(11-20) ScAl3N4 surface (space group No. 156), 6.4 Å film; PBEsol; ionization energy 5.14 eV